Computed values

We ran rev-vdW-DF2 on adsorbed NbCl2 on Si-terminated NbSi2(10-12) (remark: the surface itself rearranges) and found that its q_Bader(ads) is -0.32 e, its work function shift on adsorption at 1 adsorbate per 1.53 nm² is -0.14 eV and its top harmonic vibrational frequency of the adsorbed species is 281 cm^-1.
We ran r2SCAN-D4//ωB97X-D3(BJ) on the ionizing electron–Mo(PF3)5 collision in the gas phase that yields the Mo(PF3)4 cation, a neutral PF3 fragment and 2 free electrons (remark: not checked against measurements) and found that its thermodynamic threshold (T = 0 K) is 9.92 eV.